Simulation summary

When W on Hf's site in monoclinic HfO2 (P21/c) (charge -1, spin 3/2, about C1 symmetry, nucleus: W with 7 O at 2.03 to 2.72 Å, part of the defect and with the most spin) is calculated with PBEsol on HSE06 geometries (remark: transition-metal guests' couplings missed their lab check; much of the isotropic part may be the PAW potential's error; the PAW potential made test molecules' isotropic parts too large; the orbital term is left out, and may be large; the isotropic part lacks core polarization), the tungsten-183 isotropic HFCC is -94.7 MHz.
We ran DD-PBE0 on HSE06 geometries on W on Ga's site in beta-Ga2O3 (C2/m) (charge +2, spin 1/2, on the Ga site with 6 O at a mean 2.00 Å, about Cs symmetry, nucleus: W with 6 O at 1.91 to 2.07 Å, part of the defect and with the most spin) (remark: transition-metal guests' couplings missed their lab check; much of the isotropic part may be the PAW potential's error; the PAW potential made test molecules' isotropic parts too large; the orbital term is left out, and may be large; the isotropic part lacks core polarization) and found that its tungsten-183 isotropic HFCC is -163 MHz.
We ran DD-PBE0 on HSE06 geometries on the W_In-Va_In associate in InGaZnO₄ (P2/m) (Ga and Zn ordered in rows, charge +1, spin 1/2, on the In site with 6 O at a mean 2.19 Å and the In site with 6 O at a mean 2.19 Å, about C1 symmetry, nucleus: W with 6 O at 1.80 to 2.17 Å, part of the defect, 5.23 Å from the atom with the most spin) (remark: transition-metal guests' couplings missed their lab check; the PAW potential made test molecules' isotropic parts too large; the isotropic part lacks core polarization) and found that its tungsten-183 isotropic HFCC is -0.03 MHz.
When Wᵢ in corundum (Al₂O₃) (charge +1, spin 1/2, about Ci symmetry, nucleus: W with 6 O at 2.13 to 2.15 Å and 2 Al at 2.28 Å, part of the defect and with the most spin) is calculated with HSE06 (remark: transition-metal guests' couplings missed their lab check; much of the isotropic part may be the PAW potential's error; the PAW potential made test molecules' isotropic parts too large; the orbital term is left out, and may be large; the isotropic part lacks core polarization; in a test radical the isotropic part was over 25% off the all-electron value), the tungsten-183 isotropic HFCC is -186 MHz.